{"formula": "tetragonal Ti₂TcBe(102) surface", "sg": "P4/mmm, no. 123", "xc": "r²SCAN", "work function [eV]": 4.47}
{"formula": "Ta9Nb2Pb", "sg": "P4/nmm", "case": "(001) surface", "xc": "r²SCAN", "work function [eV]": 4.17}
{"formula": "tetragonal ZrNi₄Si₂(310) surface", "sg": "P4₂/mnm, no. 136", "case": "no spin", "xc": "r²SCAN", "work function [eV]": 4.44}
{"formula": "Fe2Pt3Al", "sg": "P-3m1", "case": "(0001) surface", "xc": "r²SCAN", "work function [eV]": 4.90}
{"formula": "MnCoC", "sg": "P21/c", "case": "(100) surface", "xc": "r²SCAN", "work function [eV]": 4.54}
{"formula": "orthorhombic Cu₅Au₄Si(010) surface", "sg": "Cmmm, no. 65", "xc": "r²SCAN", "work function [eV]": 4.89}
{"formula": "rhombohedral Ni₅Pd₃(01-12) surface", "sg": "R-3m, no. 166", "xc": "r²SCAN", "work function [eV]": 4.82}
{"formula": "orthorhombic BaIrSb₂(001) surface", "sg": "Cmcm, no. 63", "xc": "r²SCAN", "work function [eV]": 3.61}